Simulation summary

Calculations on a neutral Sb vacancy (site 2 of 4) in Al3PSb2 (P3m1) (36-atom cell, from the pure elements) with PBEsol yield an E_form of 2.89 eV.
With r²SCAN+rVV10, we obtain for the Sbᵢ⁰ defect in Sn₄Sb₃Te (Cmmm, #65) (32-atom simulation cell, with respect to the elemental phases) an E_form of 1.97 eV.
Calculations on the v_Mo⁰ defect in Mo₂CoNi (P4/mmm, #123) (32-atom simulation cell, with respect to the elemental phases) with PET-OMat-S (machine-learned potential) yield an E_form of 2.10 eV.
With MACE-MPA-0 (machine-learned potential), we obtain for the Hf_Ni⁰ defect in HfPt₂NiSi₄ (Pm, #6) (32-atom simulation cell, with respect to the elemental phases) an E_form of 0.22 eV.
With HSE06+D3(BJ), we obtain for the v_W⁰ defect (next to 6 S) in WSTe (P6̄m2, #187) (24-atom simulation cell, with respect to the elemental phases) (remark: doubtful: it includes the strain energy of another functional's geometry) an E_form of 6.43 eV.
Calculations on the v_Zn⁰ defect (site 1 of 2) in CdZn₃Te₄ (Pmm2, #25) (32-atom simulation cell, with respect to the elemental phases) with PBEsol (remark: doubtful) yield an E_form of 1.97 eV.
With PBEsol, we obtain for the Rh_V⁰ defect in V₂RhC (P6₃/mmc, #194) (32-atom simulation cell, with respect to the elemental phases) an E_form of 1.67 eV.
Calculations on the Hᵢ⁰ defect in SrYGa (P4/nmm, #129) (24-atom simulation cell, with respect to the elemental phases) with PBEsol yield an E_form of -0.45 eV.